DFT results

Compound & Space group & Case & Theory & Remark & Strain energy E_s [meV per atom] \\
\hline
Cu4Fe3 & R3 & +4.5% isotropic strain within the (10-10) plane & GGA-PBEsol & doubtful & 38.72 \\